| crystal | symmetry | system | functional | mean sizes of spin moments in atomic spheres (Fe) [μB] | mean sizes of spin moments in atomic spheres (Mn) [μB] | mean sizes of spin moments in atomic spheres (V) [μB] |
|---|---|---|---|---|---|---|
| Fe2Mn0.5V0.5Al | I4mm | random solid solution | r2SCAN | 2.24 | 2.92 | 0.08 |